DFT results

* tetragonal BePbGe2P4 (No. 82): HSE06 mean density of states in a window of roughly ±0.2 eV centred on E_F 0.394 states/eV per atom
* Rb2InGaS4 (P2/m): SevenNet-l3i5 (machine-learned potential) lowest optical phonon frequency at Γ (imaginary shown as negative) -50.23 cm⁻¹
* Na2TlNbO4 (I-42m), -3% biaxial strain in the (001) plane, other dimensions held: r²SCAN+D3(BJ) lowest optical phonon frequency at Γ (imaginary shown as negative) 35.52 cm⁻¹, direction-averaged optical dielectric constant 3.827, static refractive index n(0) averaged over directions 1.956, birefringence n_∥ − n_⊥ relative to the optic axis -0.036
* Ca2Sn3PbTe6 (C2): optB88-vdW (remark: doubtful: it includes the strain energy of another functional's geometry) energy of mixing ΔE_mix (reference states: CaPb2Te3 and CaSn2Te3, both in space group Immm) 0.779 meV/atom